rev-vdW-DF2 predicts that AlBNP (space group C2/m) (at 5 GPa) has a volume of 12.3 Å³ per atom.
DFT-r2SCAN gives Ti$_{2}$ZrHfO$_{8}$ (space group Cm, #8) a shortest distance from Zr to its first shell of neighbours of 2.027 Å and a longest distance from Zr to its first shell of neighbours of 2.138 Å.
DFT-r2SCAN gives In5GaAs2Sb4 (space group Pm) (+0.5% uniaxial strain along [010]) a longest distance from Sb to its first shell of neighbours of 3.125 Å and a mean transverse strain of -0.169 %.
DFT-r2SCAN gives Pt4Rh (space group I4/m) a density of 19.53 g/cm³, a mean distance to the nearest neighbour of 2.759 Å, a lattice constant a of 6.195 Å, a lattice constant c of 3.914 Å and a mean distance from the Pt site to its 12 nearest neighbours of 2.770 Å.